Simulation summary

Formula  Case  Functional  Remark  Result
O-deficient, Mg-doped monoclinic Hf0.5Zr0.5O2 (P21/c), 3.12% of cation sites holding Mg and 1.56% of O sites empty for charge neutrality  clamped to the polar phase's (111) plane at +3% biaxial strain, in its own lowest orientation, one quasi-random Zr16Hf15MgO63 cell  r2SCAN+rVV10  not checked against measurements  min(apc, bpc, cpc) 4.985 angstrom; intermediate axis length of the pseudocubic unit cell 5.140 angstrom; length of the longest pseudocubic cell edge 5.339 angstrom
decomposition of the HCl adsorbate to Cl and H adatoms on rhodium (211)  -  harmonic transition-state theory on r2SCAN+rVV10//rev-vdW-DF2  the same calculation in rev-vdW-DF2 missed its lab check on barriers; no saddle, as the path falls straight to the products; the slab's lower magnetic state isn't used; a reactant or product has no intact minimum  log10 of the reverse rate constant in s⁻¹ at 300 °C, per site at unit coverages -3.0
one Ta atom on free-standing monolayer 1H-NbS2 with one S vacancy in the upper face  -  rev-vdW-DF2  not checked against measurements; from below, a trap on the path costs more to leave  Ea for penetration of the sheet from above, from the landing site 1.37 eV; energy barrier for penetration through the sheet from below, measured from the landing site 1.48 eV
amorphous SiO2 with 4.1 OH/nm²  reaction O-H* + Ru(tmm)(CO)3 → O-Ru(CO)3(tmm·H)* (Ru(tmm)(CO)3 = tricarbonyl(trimethylenemethane)ruthenium) at a full inhibitor layer of tris(dimethylamino)(methyl)silane (bound by SiMe(NMe2)3 + H* → SiC5H15N2* + C2H7N; 1.4 per nm²), 1.45 nm² cell, gas at 10 Pa  transition-state theory on optB88-vdW//r2SCAN+rVV10  not checked against measurements; from a constrained structure, not a true saddle; one patch of a glass that a learned potential made; the product can fall back, so it assumes a further step that takes 1 s; the slab has a lower form; with estimated vibrations  log10 of the site-normalised net rate (s⁻¹) at 150 °C, parallel reactions not considered -10.1; log10 of the site-normalised net rate (s⁻¹) at 250 °C, parallel reactions not considered -10.9; log10 of the site-normalised net rate (s⁻¹) at 350 °C, parallel reactions not considered -11.4
low-density a-InGaZnO4 (ρ = 5.24 g/cm³)  Zn atom (bonded to 5 O; to 4 O without the defect; 3.79 Å from the defect) at an O vacancy (charge +2; the missing O was bonded to 1 In, 2 Ga and 1 Zn; nearest metals Ga at 1.9 Å, Ga at 2.0 Å, Zn at 2.1 Å, In at 2.5 Å and Zn at 3.7 Å)  HSE06 on r2SCAN geometries  such values missed their lab check; a learned potential made the glass; includes a lasting rearrangement of the glass  ⁶⁷Zn quadrupole coupling C_Q (eQV_zz/h) -28.7 MHz
monoclinic (P21/c) HfO2 with Si on 12.5% of cation sites, the dopants filling adjacent cation planes in turn, normal to the polar phase's b axis  stress-free, Hf28Si4O64 cell  r2SCAN+rVV10  the monoclinic phase is strongly distorted  εr^S (static, mean) 17.9; lowest principal static κ at fixed strain 14.8; ε2^S (static, ε1^S ≤ ε2^S ≤ ε3^S, principal values) 17.8; greatest principal value of the static relative permittivity tensor at zero strain change 21.2
the gas-phase dissociative electron attachment e⁻ + InMe2(SiMe3) → InMe(SiMe3)⁻ + CH3  -  ωB97M-V//ωB97X-D3(BJ)  not checked against measurements  minimum energy thermochemically required for the reaction at 0 K 1.39 eV
clean Mo(110) surface  (diisopropylamino)silane adsorbed on a full inhibitor layer of (dimethylamino)trimethylsilane (bound by SiMe3(NMe2) → SiC5H14N* + ½ H2; 2.0 per nm²), 1.54 nm² cell  r2SCAN+rVV10  not checked against measurements; its electronic state is in doubt  adsorption energy for molecular (undissociated) adsorption, negative if favorable -0.41 eV